Computed values

Formula & Symmetry & System & Theory & Result \\
\hline
Sn₂CSi & R3m & +0.5% biaxial strain in the (0001) plane & GGA-PBE & DOS within ~0.2 eV of EF 0.200 states/eV per atom; avg. Fermi velocity vF 3.765 10⁵ m/s; E_strain 0.343 meV per atom; average in-plane stress (tensile positive) 0.716 GPa \\
CoNi₃Ge₂Si₂ & Pm & - & GGA-PBE & DOS within ~0.2 eV of EF 0.326 states/eV per atom \\
Cu5Zn & P-3m1 & +1.2% biaxial strain in the (11-20) plane & GGA-PBEsol & DOS within ~0.2 eV of EF 0.296 states/eV per atom; E_strain 2.086 meV per atom; average in-plane stress (tensile positive) 2.727 GPa \\
Ti₂NbTa₂C₅ & Imm2 & - & r²SCAN & DOS within ~0.2 eV of EF 0.312 states/eV per atom \\